r2SCAN run on LaPd₂B₂C (#139) finished: electric field gradient V_zz at C = -2.66 ×10²¹ V/m², η_Q(C) = 0.00